Computed values

With ωB97M-V/SMD//B3LYP-D4, we obtain for the third intermediate in the aqueous cleavage of the Si-O bond of Si(OH)F2-OH by H3PO4 (3 further explicit waters, etchant at 1 mol/L, associative path; at this point: adduct) a Si–O(leaving group) Wiberg bond index of 0.42, a partial charge on the central Si from IAO population analysis of 1.99 e and a charge of the departing O atom in the intrinsic atomic orbital basis of -0.71 e. With ωB97M-V/SMD//B3LYP-D4, we obtain for the second intermediate in the aqueous cleavage of the Si-O bond of Si(OSiH3)2(OH)-OSiH3 (a cluster model of SiO2) by NH2OH (by its O) (3 further explicit waters, etchant at 1 mol/L, associative path; at this point: adduct) a Si–O(leaving group) Wiberg bond index of 0.41, a partial charge on the central Si from IAO population analysis of 1.86 e and a charge of the departing O atom in the intrinsic atomic orbital basis of -0.84 e. Calculations on the second intermediate in the aqueous cleavage of the Si-O bond of Si(OH)2F-OSiH3 (a cluster model of SiO2) by H2O2 (keeping its O-O bond) (3 further explicit waters, etchant at 1 mol/L, associative path; at this point: adduct) with ωB97M-V/SMD//B3LYP-D4 yield a Si–O(leaving group) Wiberg bond index of 0.39, a partial charge on the central Si from IAO population analysis of 1.92 e and a charge of the departing O atom in the intrinsic atomic orbital basis of -0.85 e. With ωB97M-V/SMD//B3LYP-D4, we obtain for the second transition state for H2SO4-assisted hydrolysis of the Si–O bond in the SiO2 cluster model Si(OSiH3)2F-OSiH3 in aqueous solution (3 further explicit waters, etchant at 1 mol/L, its parts already together, associative path; at this point: 2 H transfers) a Si–O(leaving group) Wiberg bond index of 0.45, a partial charge on the central Si from IAO population analysis of 1.93 e and a charge of the departing O atom in the intrinsic atomic orbital basis of -0.91 e.